Q: What does SOGGA give for Sb_{Ir} in IrZnF6 (R-3, no. 148) (1 in 4) (remark: doubtful: it includes the strain energy of another functional's geometry)?
A: The ΔE_sub is -4.46 eV.

Q: What does DFT-r2SCAN give for Co substituting for Ni in NiAl7 (Fm-3m) (1 in 4)?
A: The ΔE_sub is 0.49 eV.

Task: estimate the BEEF-vdW result for Mg_{In} in Sn3InAu4Sr2 (P-4m2, no. 115) (1 in 4) (remark: doubtful: it includes the strain energy of another functional's geometry).
Answer: ΔE_sub -0.47 eV

Task: estimate the DFT-r2SCAN result for As substituting for Sb in Hf4AlC2Sb (P-6m2) (1 in 4).
Answer: ΔE_sub -0.73 eV

Task: estimate the DFT-r2SCAN result for Sb_{P} in MgSr3P (Pm-3m, no. 221) (1 in 8).
Answer: ΔE_sub 1.07 eV

Task: estimate the DFT-PBEsol result for Ga_{Fe} (site 3 of 3) in Fe2TiBa3O9 (P-3m1, no. 164) (1 in 4).
Answer: ΔE_sub -0.47 eV

Q: What does OFR2 give for W_{Mo} (site 2 of 2) in TaMo2VS8 (Pmm2, no. 25) (1 in 4) (remark: doubtful: it includes the strain energy of another functional's geometry)?
A: The ΔE_sub is 0.22 eV.

Task: estimate the DFT-r2SCAN result for K_{La} (site 1 of 2) in La6Sb5Se (C2/m, no. 12) (1 in 18).
Answer: ΔE_sub 2.19 eV